CsK₂CdCl₅ (Immm, orthorhombic) was studied in r2SCAN+rVV10, where its effective electron mass in the a direction equals 0.44 m_0, its effective electron mass in the b direction equals 0.61 m_0 and its effective electron mass in the c direction equals 0.68 m_0. Within r2SCAN+SOC, lithium hexachloroniobate (R3̄, rhombohedral) is found to have an Eg (r2SCAN+SOC) of 2.34 eV. Rb₄Mg₃Br₁₀ (I4/mmm, tetragonal) was studied in r2SCAN+rVV10 shifted to the HSE06 gap, where its photon energy at which the direct absorption coefficient reaches 1 μm⁻¹ equals 4.72 eV, its calculated E_onset − Eg equals 0.45 eV, its photon energy at which the direct absorption coefficient reaches 10 μm⁻¹ equals 6.23 eV, its direct optical absorption coefficient α at λ = 589 nm equals 0.00 per μm and its ideal solar cell efficiency η (thickness L = 0.5 μm, direct absorption) equals 0.0 %. C₁₀H₈I₂N₂Pd (C2/c, monoclinic) was studied in r2SCAN+SOC, where its spin splitting of the valence band equals 0.00 meV, its valence-band linear Rashba/Dresselhaus spin-splitting coefficient equals 0.00 eV Å, its conduction-band spin splitting equals 0.00 meV and its conduction-band spin-splitting constant α equals 0.00 eV Å. Within r2SCAN+U, Fe₂P₅O₁₅ (Pc, monoclinic) is found to have a shortest P–O distance of 1.47 angstrom and a shortest Fe–O distance of 1.96 angstrom. Pd₆CuAs (I4/mmm, tetragonal) was studied in DFT-r2SCAN, where its per-atom electron population of the occupied Pd(4d) states equals 9.3, its occupied Pd 4d band center relative to the Fermi level equals -2.66 eV, its per-atom electron population of the occupied Cu(3d) states equals 9.8, its occupied Cu 3d band center relative to the Fermi level equals -2.41 eV, its per-atom electron population of the occupied As(4s) states equals 1.6 and its occupied As 4s band center relative to the Fermi level equals -12.08 eV. IrCuIn₄ (P4/mmm, tetragonal) was studied in DFT-r2SCAN, where its plasma frequency equals 6.72 eV, its RMS Fermi velocity equals 9.06 ×10⁵ m/s, its ρλ equals 10.4 ×10⁻¹⁶ Ω m², its smallest principal plasma frequency equals 6.31 eV, its Drude plasma energy (maximum over directions) equals 6.92 eV and its ρλ product along the best axis equals 9.78 ×10⁻¹⁶ Ω m². Rb₂KYBr₆ (P2₁/c, monoclinic) was studied in r2SCAN+rVV10, where its mean Bader effective charge QB of Rb equals 0.86 e, its mean Bader effective charge QB of K equals 0.84 e, its mean Bader effective charge QB of Y equals 2.10 e and its mean Bader effective charge QB of Br equals -0.78 e. ordered RbBr₀.₄Cl₀.₆ (C2/m, monoclinic) was studied in r2SCAN+rVV10, where its effective mass of electrons equals 0.43 m_0. PdRhTe (Pnma, orthorhombic) was studied in DFT-r2SCAN, where its electric field gradient (EFG) Vzz at tellurium nuclei equals -8.36 ×10²¹ V/m² and its quadrupole asymmetry parameter for tellurium equals 0.61. NaBaBO₃ (C2/m, monoclinic) was studied in DFT-r2SCAN, where its mean Bader effective charge QB of Na equals 0.88 e, its mean Bader effective charge QB of Ba equals 1.59 e, its mean Bader effective charge QB of B equals 2.37 e and its mean Bader effective charge QB of O equals -1.61 e. Within r2SCAN+rVV10, KTc₂O₂F₉ (P2/c, monoclinic) is found to have a ΔEf of -2.38 eV per atom. Sc2O2Te (P63/mmc) was studied in DFT-r2SCAN, where its volume-specific absorption cross-section σ_abs/V of a small sphere in H₂O (400–700 nm) equals 7.5 μm²/μm³ and its volume-specific absorption cross-section σ_abs/V of a small sphere in H₂O (700–1350 nm) equals 1.5 μm²/μm³. C₇H₁₃ClN₂O (P1̄, triclinic) was studied in r2SCAN+rVV10, where its effective mass of electrons equals 7.80 m_0. BaPd₄B (P6/mmm, hexagonal) was studied in DFT-r2SCAN, where its bulk elastic modulus equals 116 GPa. Within DFT-r2SCAN, V₅P₂N (Pbam, orthorhombic) is found to have an elastic constant C11 of 321 GPa, an elastic constant C12 of 161 GPa, an elastic constant C13 of 171 GPa, an elastic constant C22 of 437 GPa, an elastic constant C23 of 164 GPa and an elastic constant C33 of 377 GPa.